DFT results

Formula, Symmetry, Functional, Result
cubic Tl₂IBr, "Fm3̄m, no. 225", r²SCAN+rVV10, crystallographic density Dx 7.57 g/cm^3; decomposition energy ΔEd (compound minus competing phases) 16 meV/atom; cohesive energy per atom 2.73 eV atom⁻¹
orthorhombic NiSi₃P₃, "Imm2, no. 44", DFT (r2SCAN), crystallographic density Dx 3.18 g/cm^3; cohesive energy per atom 4.37 eV atom⁻¹; density of states at the Fermi level 0.215 per eV per atom